Calculated properties

| crystal | symmetry | system | theory | remark | result |
|---|---|---|---|---|---|
| capacitor stack at 0 V (film: wurtzite Al₀.₈₆Sc₀.₁₄N (0001), both electrodes: Ti (0001)) | - | 8 cation planes, ordered zigzag-chain alloy, hcp Ti strained to match the film, single-domain, plane count beginning at the interface the polarization points away from | r2SCAN+rVV10 | not checked against measurements; an interface reacted | out-of-plane polar cation-anion offset in cation plane 1 1.45 Å; out-of-plane polar cation-anion offset in cation plane 2 0.57 Å; out-of-plane polar cation-anion offset in cation plane 3 0.57 Å; out-of-plane polar cation-anion offset in cation plane 4 0.58 Å; out-of-plane polar cation-anion offset in cation plane 5 0.58 Å; out-of-plane polar cation-anion offset in cation plane 6 0.58 Å |
| amorphous Ga2O3 | - | O atom (bonded to 3 Ga; 3.52 Å from the defect) at an O vacancy holding two H (charge +2; as one H on metal and a hydroxyl; the missing O was bonded to 3 Ga; nearest metals Ga at 1.9 Å, Ga at 2.3 Å, Ga at 2.5 Å, Ga at 2.7 Å and Ga at 2.9 Å) | DFT-r2SCAN | such values missed their lab check; a learned potential made the glass | quadrupole coupling C_Q of ¹⁷O 4.70 MHz; field-gradient asymmetry η 0.31 |
| CuAl2 | I4/mcm | free-standing 0.8 nm thick (100) film, 8 atomic layers, both faces Al-terminated and cut 1.09 Å above the next Al layer, with 3.5 Cl atoms/nm² adsorbed in an ordered layer on the top face, 300 K, current along [001] | RPBE on rescaled r2SCAN geometries | not checked against measurements | ballistic conductance per width (Fermi level shifted by -0.2 eV) 7.95 G₀/nm; ballistic conductance per width (Fermi level shifted by -0.1 eV) 7.97 G₀/nm; ballistic conductance per width (Fermi level shifted by +0.1 eV) 7.63 G₀/nm; ballistic conductance per width (Fermi level shifted by +0.2 eV) 7.34 G₀/nm |
| the product complex of the gas-phase ligand exchange Ni(CH2CHCH2)Cp + GeH4 → NiHCp + GeH3CH2CHCH2 | - | singlet | ωB97M-V//ωB97X-D3(BJ) | not checked against measurements | enthalpy at 298 K relative to the separated reactants -2.0 kJ/mol |
| aminated m-HfO₂(001) with 3.8 bridging NH₂/nm² and 3.8 bridging OH/nm² | - | Co atom (in C7H5CoO2; bonded to 7 C) of reacted CoCp(CO)2 (turned into C7H7CoNO2 (with NH2 from the slab, on Hf)), surface coverage 0.95 nm⁻² | r2SCAN on r2SCAN+rVV10 geometries | the surface is metastable, as it has a lower form; other products may be lower | Bader charge of Co (ground state) 0.56 e; Bader charge of Co (with the core hole, counting its charge) 0.47 e; adsorbate's gain of Bader electrons with the core hole (which overstates the charge transfer) 0.22 |
| otherwise H-terminated Si(001)-(2×1) | - | reaction GeH3* + H* → GeH2* + H2(g) (elimination from an adsorbed fragment; the group's H leaves with the other site's H) at the two atoms of one dimer (Ge-GeH3 and Ge-H), periodic surface cell, 2.36 nm² | HSE06-D3(BJ)//r2SCAN+rVV10 with a ωB97M-V cluster correction | not checked against measurements; the path ends above the lowest product, and the step's own rise may be far lower; the path's product lies well above the lowest | overall barrier (largest rise from any state to a later one, desorption included) 2.41 eV |
| hafnium disilicide | Cmcm | C49 (axes c < a < b), (100)-plane shear along [001], relaxed shear with all other stresses zero | DFT-r2SCAN | - | shear modulus (at small strain) 129 GPa |
| the reaction Mo(NH3)I3* → MoI3* + NH3* on Mo/N-terminated β-Mo2N(001) | - | - | r2SCAN+rVV10//rev-vdW-DF2 | this method puts whole depositions too far uphill; may include the slab's own magnetism; close to its periodic image, so may depend on the cell's size; the program warned about an electronic state | reaction energy (each species adsorbed separately) -0.03 eV |
| Sn substituted at the Ru position in non-crystalline Ru₅₀Zr₅₀ | - | site average | PBEsol on r2SCAN geometries | the same calculation in r2SCAN missed its lab check; a learned potential made the glass; some hops differ from the host atom's; sites were chosen for an easy hop of the host's atom | activation energy of the vacancy hop relative to Ru's own (barrier difference less binding) -0.21 eV |
| the transition state of the gas-phase reaction Si(OCH3)3(CH2CH2CH3) + Si(OH)(OSiH3)3 → Si(OH)(OCH3)2(CH2CH2CH3) + Si(OCH3)(OSiH3)3 | - | singlet path, step 1 of 2; second reactant: a molecular model of a lone silanol; surface modeled: silica | ωB97X-D3(BJ) | - | magnitude of the imaginary frequency 66 cm-1; total Hirshfeld charge on the first reactant's atoms 0.11 e |
| gas-phase conversion of Ti(CH₃)Cl₃ to Ti(NH₂NH)(CH₃)Cl₂ via protonolysis by N₂H₄ with release of HCl | - | - | ωB97X-D3(BJ) | - | Ti-Cl distance (reacting bond in the first reactant) 2.17 Å; Ti-Cl Mayer bond order (reacting bond in the first reactant) 1.15; Hirshfeld charge on the Ti in the first reactant 0.45 e; H-N distance (reacting bond in the second reactant) 1.02 Å; H-N Mayer bond order (reacting bond in the second reactant) 0.99 |
| amorphous phase of In-Ga-Zn-O with 1:1:2 cation stoichiometry | - | O atom (bonded to 2 Ga and 1 Zn; 3.96 Å from the defect) at an O vacancy holding one H (charge -1; as H on metal; the missing O was bonded to 2 Ga and 1 Zn; nearest metals Ga at 1.5 Å, Ga at 1.7 Å, Zn at 2.1 Å, Zn at 3.2 Å and Zn at 3.4 Å) | DFT-r2SCAN | not checked against measurements; a learned potential made the glass; metals trap two of the electrons, and in HSE06 such forms are almost never as stable as charge +1; without the cell's charged background, about 0.2 eV higher per unit of positive charge; with the core hole its sign may differ | initial-state O 1s binding-energy shift (relative to its element's mean in the defect-free film) 0.20 eV; initial-state O 1s binding-energy shift (relative to the same atom without the defect) -0.07 eV |
| amorphous InZnO_x (In/Zn = 1/1) | - | O atom (bonded to 1 In and 3 Zn; 2.77 Å from the defect) at interstitial H (charge -1; as H on metal; nearest metals Zn at 1.7 Å, Zn at 1.8 Å, Zn at 2.8 Å, Zn at 3.1 Å and In at 3.5 Å) | LAK on r2SCAN geometries | such values missed their lab check; a learned potential made the glass; usually not the lowest form at this charge | quadrupole coupling C_Q of ¹⁷O -1.81 MHz |
| near-interface N_O plus F in an a-SiO₂/a-InGaZnO₄ stack | - | at a depth of 3.0 Å in amorphous InGaZnO₄ from interface 1 | HISS | one site in one model; includes a wider rearrangement of the stack; an unsure charge correction; its depth differs with its charge; not checked against measurements | binding energy (positive if bound) relative to a free F atom (charge +6 before and after) 3.37 eV; binding energy (positive if bound) relative to a free F atom (charge +5 before and after) 0.47 eV; binding energy (positive if bound) relative to a free F atom (charge +4 before and after) 4.80 eV; binding energy (positive if bound) relative to a free F atom (charge +3 before and after) 4.10 eV; binding energy (positive if bound) relative to a free F atom (charge +2 before and after) 4.84 eV; binding energy (positive if bound) relative to a free F atom (Fermi level at the VBM of amorphous InGaZnO4) 1.16 eV |
| boron nitride | - | struck N lattice atom, hexagonal BN structure, atom with 3 B neighbours, 192 atoms at 0 K, lattice from r2SCAN+rVV10, recoil direction [0 -1 1 0.32] (63° from a bond), passing 1.2 Å from the B atom 2.6 Å along the path, one run with a 24.8 eV recoil | r2SCAN molecular dynamics | - | distance of the struck atom from its site (at 27.12 fs) 2.71 Å; distance of the struck atom from its site (at 38.7 fs) 3.08 Å; distance of the struck atom from its site (at 58.19 fs) 3.57 Å; distance of the struck atom from its site (at 86.5 fs) 3.91 Å; distance of the struck atom from its site (at 129.66 fs) 3.72 Å |
| wurtzite AlN with Sr on 12.5% of the cation sites and Sn on 12.5% of the cation sites | - | stress-free, one quasi-random Al36Sr6Sn6N48 cell, lowest unconstrained path found for polarization reversal in 48 formula units | DFT-r2SCAN | not checked against measurements | switching barrier 64.2 meV per formula unit |